Calculated properties

At the HISS level, ZnCu₂Br₄ in P4̄2m (P = 4.5 GPa) shows a lowest optical phonon at the zone centre (negative if imaginary) of 45.25 cm⁻¹.
According to HSE12, CuLaTe in P6̄m2 (in the LaPdTe lattice) has a lowest optical phonon at the zone centre (negative if imaginary) of -53.96 cm⁻¹.
At the DFT-r2SCAN level, YNbN2 in P63/mmc (+3% biaxial strain in the (0001) plane) shows a lowest optical phonon at the zone centre (negative if imaginary) of 109.4 cm⁻¹.
According to DFT-r2SCAN, LaLuNb2O8 in Cm (+2% biaxial strain in the (001) plane) has a lowest optical phonon at the zone centre (negative if imaginary) of -98.53 cm⁻¹, a mean electronic relative permittivity of 4.841 and a long-wavelength refractive index (mean over directions) of 2.200.
At the DFT (LDA) level, Al₃In₂P₅ in I4̄m2 (P = 3 GPa) shows a lowest optical phonon at the zone centre (negative if imaginary) of 54.55 cm⁻¹.
At the optB88-vdW level, PbSe in I4/mmm (at 2 GPa) shows a lowest optical phonon at the zone centre (negative if imaginary) of 32.71 cm⁻¹.
According to PET-OMat-S (machine-learned potential), In₂Ag₂Se₃S in Pm has a lowest optical phonon at the zone centre (negative if imaginary) of 20.95 cm⁻¹.
According to PET-OMat-S (machine-learned potential), Al₃InAsSb₃ in Cm has a lowest optical phonon at the zone centre (negative if imaginary) of 37.19 cm⁻¹.